compound, case, functional, remark, activation barrier (from the adsorbed state) [eV], transition-state energy (relative to the separated reactants) [eV], reverse barrier [eV]
bare Nb(110) surface, "reaction ZnEt2 → ZnEt* + Et* (dissociative adsorption), surface cell area 1.23 nm²", r2SCAN+rVV10, this method missed its lab check on barriers, 0.05, -1.76, 1.09